Formula  Space group  System  Theory  Remark  Surface energy σ [J m-2]  expt.
CGeSi4(010) slab  Cm  film thickness 5.4 Å  PET-MAD-S 1.6 (machine-learned potential)  -  1.46  -
ordered Cs0.5Na0.5Cl(11-20) slab  R-3m  film thickness 4.4 Å  PBE  -  0.10  -
Ca2Sb(100) slab  I4/mmm  film thickness 9.4 Å  PBE  doubtful: it includes the strain energy of another functional's geometry  0.72  -
KLaTi2O6  I-42m  (100) surface, 5.5 Å film  PBEsol  -  0.84  -
HfNa2O4Zn(010) slab  C2/m  film thickness 4.7 Å  PBEsol  -  1.68  -
L10 InMg(110) slab  -  film thickness 13.7 Å  PBEsol  -  0.68  -
o-HfO2(100) slab  Pca2_1  film thickness 7.8 Å  optB86b-vdW  doubtful: it includes the strain energy of another functional's geometry  1.70  -
rock-salt BrLi(001) slab  Fm-3m  film thickness 13.5 Å  PET-OMat-S (machine-learned potential)  -  0.09  -
t-Te(10-11) slab  -  film thickness 14.8 Å  revPBE+D3(BJ)  -  0.93  -
C49 Si2Ti(100) slab  Cmcm  film thickness 5.3 Å  PBEsol  -  2.32  -
wurtzite SeZn(10-10) slab  P6_3mc  film thickness 6.9 Å  PET-OMat-S (machine-learned potential)  -  0.26  SeZn (F-43m): surface energy = 0.6 J/m² ((110) face, fracture energy, fracture experiments)
B1 CTi(110) slab  -  film thickness 6.1 Å  PBE  doubtful: it includes the strain energy of another functional's geometry  3.54  CTi (Fm-3m): mean surface energy = 1.19 J/m² (face)
GeSiZr(001) slab  C2/c  film thickness 6.8 Å  PBEsol  -  1.80  -
heazlewoodite (Ni3S2)  -  (10-11) slab, film thickness 12.2 Å  PET-OMat-S (machine-learned potential)  -  0.70  -
PtPdSi2  Pmn21  (100) surface, 7.1 Å film  PBEsol  -  1.68  -
layered hexagonal AlN  P63/mmc  (10-10) surface, 11.4 Å film  PBE  -  1.86  -